Calculated properties

1. (112̄0) Al4 Ni1 Ru1 surface [No. 166], thickness t = 4.0 Å: LDA density of states within about 0.2 eV of the Fermi level 0.712 states/eV per atom
2. (100) Nb1 O4 V1 surface [No. 44], thickness t = 6.0 Å: PBE density of states within about 0.2 eV of the Fermi level 0.283 states/eV per atom, spin polarisation near the Fermi level 99.02 %, largest spin moment on one atom 1.596 μB
3. WGeSi, (010) film, about 8 Å thick ({001} on the underlying tetragonal axes), with Pt for the outermost Ge: r²SCAN+rVV10 density of states within about 0.2 eV of the Fermi level 0.663 states/eV per atom
4. VNiSi [F-43m], (110) surface, 3.9 Å film: PBE (remark: doubtful) density of states within about 0.2 eV of the Fermi level 0.392 states/eV per atom, spin polarisation near the Fermi level 64.63 %
5. Cu2 La1 [No. 191]: PBEsol density of states within about 0.2 eV of the Fermi level 0.606 states/eV per atom, mean Fermi velocity 5.442 10⁵ m/s
6. Ag2Ni3Sn2 [Cm], (010) surface, 10.0 Å film: r2SCAN density of states within about 0.2 eV of the Fermi level 0.607 states/eV per atom
7. Cu, thin film exposing the (111) face, thickness of about 10 Å, with substitution of the outermost Cu by Ni: LDA density of states within about 0.2 eV of the Fermi level 0.999 states/eV per atom
8. W [No. 229]: PBEsol density of states within about 0.2 eV of the Fermi level 0.449 states/eV per atom, mean Fermi velocity 8.250 10⁵ m/s
9. L10 MnGa [P4/mmm], (110) surface, 11.5 Å film: PBE density of states within about 0.2 eV of the Fermi level 0.658 states/eV per atom, largest spin moment on one atom 3.141 μB
10. (001) rock salt LaSe surface [No. 225], thickness t = 18.3 Å: PBE density of states within about 0.2 eV of the Fermi level 0.629 states/eV per atom
11. Mg1 N2 Ta1 [No. 123]: PBEsol density of states within about 0.2 eV of the Fermi level 0.175 states/eV per atom, mean Fermi velocity 9.538 10⁵ m/s
12. KHg2 [Imma], (110) surface, 6.5 Å film: LDA (remark: doubtful) density of states within about 0.2 eV of the Fermi level 0.539 states/eV per atom